Simulation summary

With r2SCAN+rVV10, we obtain for Cd2SbP2I in #15 an energy above the convex hull of 14 meV/atom, a cohesive energy of 2.61 eV per atom, a mass density of 5.48 g/cm^3 and a formation enthalpy with spin-orbit coupling of -0.271 eV per atom.